Iron at the niobium position (Fe_{Nb}) in hexagonal NbS (niobium sulfide) [P-6m2] (25% Fe) was studied in PBEsol+DMFT, where its largest lasting moment of a d shell in the paramagnet equals 0.907 μB and its largest instantaneous moment of a d shell equals 1.977 μB. hcp Pd was studied in PBEsol+DMFT, where its largest lasting moment of a d shell in the paramagnet equals 0.137 μB, its largest instantaneous moment of a d shell equals 0.732 μB and its mass enhancement of the quasiparticles equals 1.294. Niobium at the copper position (Nb_{Cu}) in 3R-YCuO2 (25% Nb) was studied in PBEsol+DMFT (remark: doubtful: the cells may differ in a second way, such as a distortion that only some of them made, so their differences needn't come from the stated change), where its largest lasting moment of a d shell in the paramagnet equals 1.866 μB and its largest instantaneous moment of a d shell equals 2.165 μB. Within PBEsol+DMFT, vanadium at the cadmium position in monoclinic Cd2HgTe3 (cadmium mercury telluride) [C2] (25% V) is found to have a largest lasting moment of a d shell in the paramagnet of 3.138 μB and a largest instantaneous moment of a d shell of 3.329 μB.